Computed values

AgAl₃ (P4/mmm, #123) was studied in PET-OMAD-S (machine-learned potential), where its shear modulus (Hill average) equals 34.82 GPa, its Young's modulus (Hill average) equals 92.56 GPa, its elastic constant C11 equals 140.6 GPa, its elastic constant C12 equals 73.79 GPa, its elastic constant C13 equals 56.08 GPa and its elastic constant C33 equals 158.6 GPa.